evGW@r2SCAN predicts that ordered CuIn0.5Ga0.5S2 [I-42m] has a calculated maximum gap around the Fermi energy of 1.116 eV and a calculated HOMO-LUMO energy gap ΔEHL of 1.116 eV.

PET-MAD-S 1.6 (machine-learned potential) gives Sb substituting for Sn (site 3 of 3) in Sn3Ge4 [P-1] (1 in 12) a substitution energy E_sub of 0.4 eV.

r2SCAN+D3(BJ) predicts that the point defect V_Te (q = 0) (site 4 of 9) in Bi2InSb3Te9 [P3m1] (45-atom cell, chemical potentials of the pure elements) has a defect formation energy of 1.9 eV.

GGA-PBEsol gives the point defect V_Ag (q = 0) (12-fold site) in Ti2AgCuAl2 [Amm2] (simulation box of 36 atoms) a density of states within about 0.4 eV of the Fermi energy of 0.850 states/eV per atom, a near-EF spin polarization of -3.75 %, a net spin magnetisation per cell of 11.77 μB and a maximum site-projected spin moment of 1.017 μB.

TPSS predicts that the point defect Ca_Ba (q = 0) (site 1 of 2) in ordered Ba0.75Ca0.25F2 [I4/mmm] (simulation box of 24 atoms) has a calculated maximum gap around the Fermi energy of 6.757 eV and a calculated HOMO-LUMO energy gap ΔEHL of 6.757 eV.

r2SCAN+D3(BJ) predicts that the point defect Cl_O (site 1 of 3) in cadmium gallate [Ama2] (1 of 24 replaced) has a substitution energy E_sub of 2.1 eV.

r2SCAN+SOC predicts that the (100) surface of BaAuZn2Si [I4mm] (8.8 Å film) has an electron work function of 3.5 eV.

r²SCAN predicts that a (110)-oriented surface of ZrIrCuAl [F-43m] (6.6 Å slab) has an electron work function of 4.0 eV.

r2SCAN+SOC gives the point defect Mg_In (site 7 of 7) in ordered In0.875Al0.125Sb [P1] (1 of 14 replaced) (remark: doubtful: it includes the strain energy of another functional's geometry) a substitution energy E_sub of -0.1 eV.

LDA gives the point defect V_Sn (q = 0) (site 3 of 4) in CdSn7O8 [Pmm2] (simulation box of 32 atoms) a density of states within about 0.4 eV of the Fermi energy of 0.159 states/eV per atom.

r²SCAN predicts that Ag3Ga2AlSe6 [I-4] has a formation enthalpy of -0.6 eV/atom.

LDA predicts that a (110)-oriented surface of MgSc4Al5 [P4/mmm] (4.5 Å slab) (remark: doubtful: it includes the strain energy of another functional's geometry) has a γ_surf of 1.3 J m⁻².

MACE-MPA-0 (machine-learned potential) gives the point defect Al_Cd in CsAgCdTe2 [I-4m2] (1 of 5 replaced) a substitution energy E_sub of 0.3 eV.

r²SCAN gives the point defect V_Si (q = 0) (next to 3 Ge and 1 Si) in SnGe8Si3 [Cm] (simulation box of 24 atoms) (remark: doubtful: a label or description may not fit the structure that was computed) an average outward relaxation of the first-neighbor shell around the defect of -0.576 Å.

WC predicts that the point defect V_Mo (q = 0) (next to 8 Mo) in TiNb2Mo3 [Cmm2] (simulation box of 24 atoms) has a density of states within about 0.4 eV of the Fermi energy of 1.098 states/eV per atom.

PET-OMat-S (machine-learned potential) gives a (11-20)-oriented surface of BaRh2Zn [R-3m] (4.4 Å slab) a γ_surf of 0.9 J m⁻².